DFT results

VCoNi₂Si₅(1 0 0) surface (space group Imm2, no. 44), slab thickness = 7.6 Å by HSE06 (remark: doubtful: it includes the strain energy of another functional's geometry) → surface energy per unit area 1.8 J m-2
MgZn2S2Te (space group Imm2), (100) surface, 10.0 Å film by PET-OMat-S (machine-learned potential) → surface energy per unit area 0.3 J m-2
Sn5BiSe6 (space group C2/m), (010) surface, 18.6 Å film by r2SCAN+SOC (remark: doubtful: it includes the strain energy of another functional's geometry) → surface energy per unit area 0.2 J m-2
Ti₂VMoC₄(11-20) surface (space group R3m, no. 160), slab thickness = 4.5 Å by r2SCAN → surface energy per unit area 3.4 J m-2
InAl₂NP₂(1 0 0) surface (space group I-4m2, no. 119), slab thickness = 3.7 Å by HSE06 → surface energy per unit area 0.6 J m-2
Ti₂Sn(0 0 1) surface (space group Cmcm, no. 63), slab thickness = 4.4 Å by PBEsol → surface energy per unit area 1.7 J m-2
Sr₄Mg₅La(1 1 0) surface (space group P4/mmm, no. 123), slab thickness = 11.5 Å by HSE06 (remark: doubtful: it includes the strain energy of another functional's geometry) → surface energy per unit area 0.5 J m-2
CaGeO3 perovskite (space group Pnma), (100) surface, 10.6 Å film by rigid-ion Morse (force field) (remark: doubtful) → surface energy per unit area 1.9 J m-2
Mg2SSe (space group Pmmn), (100) surface, 9.4 Å film by LDA (remark: doubtful: it includes the strain energy of another functional's geometry) → surface energy per unit area 1.1 J m-2
Ca₂ZnNAs(0 1 0) surface (space group P2₁/m, no. 11), slab thickness = 7.6 Å by PBEsol → surface energy per unit area 1.0 J m-2
CaGa₃Al(1 0 0) surface (space group I4mm, no. 107), slab thickness = 13.0 Å by r2SCAN+SOC (remark: doubtful: it includes the strain energy of another functional's geometry) → surface energy per unit area 0.7 J m-2
IrRh₂(0 0 1) surface (space group I4₁/amd, no. 141), slab thickness = 22.8 Å by optB88-vdW (remark: doubtful: it includes the strain energy of another functional's geometry) → surface energy per unit area 3.1 J m-2
AlGeO₃(11-20) surface (space group P-31m, no. 162), slab thickness = 7.3 Å by HSE06 → surface energy per unit area 1.5 J m-2
CsZnAs (space group P-6m2), (11-20) surface, 4.2 Å film by vdW-DF3-opt1 (remark: doubtful: it includes the strain energy of another functional's geometry) → surface energy per unit area 0.4 J m-2
PbSn2S2Se (space group Cmc21), (100) surface, 11.3 Å film by HISS (remark: doubtful: it includes the strain energy of another functional's geometry) → surface energy per unit area 0.1 J m-2
Ti₄AlGeN₂(11-20) surface (space group P-6m2, no. 187), slab thickness = 7.4 Å by PBEsol → surface energy per unit area 2.3 J m-2
TiNb₂Mo₃(1 1 0) surface (space group Amm2, no. 38), slab thickness = 7.8 Å by r2SCAN → surface energy per unit area 2.8 J m-2
Fe₃Pt(1 0 0) surface (space group I4/mmm, no. 139), slab thickness = 3.7 Å by r2SCAN → surface energy per unit area 2.3 J m-2
GaAlAsSb(0 1 0) surface (space group Cm, no. 8), slab thickness = 10.6 Å by HSE03 (remark: doubtful: it includes the strain energy of another functional's geometry) → surface energy per unit area 0.4 J m-2
SrCuGa₂Al(1 0 0) surface (space group I-4m2, no. 119), slab thickness = 8.4 Å by HSE06 (remark: doubtful: it includes the strain energy of another functional's geometry) → surface energy per unit area 1.0 J m-2
V₃Al(1 1 0) surface (space group P4/mmm, no. 123), slab thickness = 10.8 Å by r2SCAN → surface energy per unit area 2.5 J m-2
WRuCu2Al6 (space group Amm2), (010) surface, 4.3 Å film by r2SCAN → surface energy per unit area 1.5 J m-2
Mo₃Ge₂Si₄(0 0 1) surface (space group I4/mmm, no. 139), slab thickness = 11.9 Å by BEEF-vdW (remark: doubtful: it includes the strain energy of another functional's geometry) → surface energy per unit area 2.5 J m-2
beta-RbCrCl₃(1 0 0) surface (space group C2/m, no. 12), slab thickness = 12.0 Å by MACE-MPA-0 (machine-learned potential) (remark: not the ground state) → surface energy per unit area 0.1 J m-2